## interstitial O near the a-HfO$_{2}$/a-InGaZn$_{4}$O$_{7}$ interface, 1.6 Å into the amorphous HfO2 from interface 2, bonded to 1 O at charge +2, bonded to 1 Hf + 1 In + 2 Zn at charge -2
TASK results
remark: one site in one model; the defect moves or rebonds away from this site; its depth differs with its charge; the same calculation in HSE06 missed its lab check
(+1/-1) charge transition level above the VBM of amorphous InGaZn$_{4}$O$_{7}$: 1.02 eV
(-1/-2) charge transition level above the VBM of amorphous InGaZn$_{4}$O$_{7}$: 1.17 eV